ThPo4Te (Cmcm) by r²SCAN+D4 -> G-modulus 6 GPa, Young's modulus (Y) 17 GPa
GeMo4Se8 (F-43m) by r²SCAN+rVV10 -> G-modulus 51 GPa, Young's modulus (Y) 128 GPa
half-Heusler TaCoSn (F-43m) by r²SCAN+rVV10 -> G-modulus 98 GPa, Young's modulus (Y) 249 GPa
Li2In3Si2As (Imm2) by DFT (r2SCAN) -> G-modulus 39 GPa, Young's modulus (Y) 95 GPa
Li5Ti4Nb5SiO25 (P1) by DFT (r2SCAN) -> G-modulus 74 GPa, Young's modulus (Y) 191 GPa
Sr2AlRhO6 (Fm-3m) by DFT (PBEsol) -> G-modulus 102 GPa, Young's modulus (Y) 258 GPa
As3N (R-3m) by r²SCAN+rVV10 -> G-modulus 30 GPa, Young's modulus (Y) 72 GPa
Mg2AgB3 (Cmcm) by DFT (r2SCAN) -> G-modulus 77 GPa, Young's modulus (Y) 190 GPa
BaSn7S8 (Cm) by r²SCAN+rVV10 -> G-modulus 18 GPa, Young's modulus (Y) 45 GPa
PrNi2Si2 (I4/mmm) by DFT (r2SCAN) -> G-modulus 74 GPa, Young's modulus (Y) 186 GPa
AcP (P6_3/mmc) by DFT (r2SCAN) -> G-modulus 41 GPa, Young's modulus (Y) 103 GPa
Ta3SiC (Cmcm) by DFT (r2SCAN) -> G-modulus 134 GPa, Young's modulus (Y) 341 GPa
AgMg2AlS4 (Cmmm) by r²SCAN+rVV10 -> G-modulus 47.8 GPa, Young's modulus (Y) 121 GPa
ReSi (P-6m2) by DFT (r2SCAN) -> G-modulus 146 GPa, Young's modulus (Y) 367 GPa
K3GeBS5 (P-1) by DFT (r2SCAN) -> G-modulus 4 GPa, Young's modulus (Y) 11 GPa
MgNb2O4 (Pnnm) by DFT (r2SCAN) -> G-modulus 123 GPa, Young's modulus (Y) 301 GPa
Pt5SbSe3 (Pc) by DFT (r2SCAN) -> G-modulus 44 GPa, Young's modulus (Y) 120 GPa
In2SbTe (P4/mmm) by DFT (r2SCAN) -> G-modulus 28 GPa, Young's modulus (Y) 71 GPa
Ti3V2O11 (C2/c) by r²SCAN+U -> G-modulus 85 GPa, Young's modulus (Y) 219 GPa
LiZn2InS4 (I-42m) by DFT (r2SCAN) -> G-modulus 26 GPa, Young's modulus (Y) 67 GPa
FeWN2 (P63/mmc) by DFT (r2SCAN) -> G-modulus 104 GPa, Young's modulus (Y) 279 GPa
MgGe3Se6 (R3) by r²SCAN+rVV10 -> G-modulus 20 GPa, Young's modulus (Y) 49 GPa
SrMg2F6 (Pnma) by DFT (r2SCAN) -> G-modulus 43 GPa, Young's modulus (Y) 111 GPa
Fe4Co4BeAl3Si4 (P-43m) by DFT (r2SCAN) -> G-modulus 166 GPa, Young's modulus (Y) 405 GPa
wurtzite AlP (P6_3mc) by r²SCAN+rVV10 -> G-modulus 50 GPa, Young's modulus (Y) 126 GPa
B2 CoBe, spin-unpolarized by DFT (r2SCAN) -> G-modulus 131 GPa, Young's modulus (Y) 327 GPa
Al3BC (Pnma) by DFT (r2SCAN) -> G-modulus 139 GPa, Young's modulus (Y) 319 GPa
Zr3Mo3GeC5 (R3m) by DFT (PBEsol) -> G-modulus 155 GPa, Young's modulus (Y) 386 GPa
Zr2TaB6 (P6/mmm) by DFT (r2SCAN) -> G-modulus 230 GPa, Young's modulus (Y) 536 GPa
Y4MgAg3 (Im-3m) by DFT (PBEsol) -> G-modulus 29 GPa, Young's modulus (Y) 77 GPa
GaAs5 (Pna21) by r²SCAN+rVV10 -> G-modulus 19 GPa, Young's modulus (Y) 47 GPa
SiB4O8 (C2) by DFT (r2SCAN) -> G-modulus 148 GPa, Young's modulus (Y) 352 GPa